Computed values

Within PBEsol, AlB2N2P [I-4m2, No. 119] is found to have a computed E_g^dir of 1.100 eV.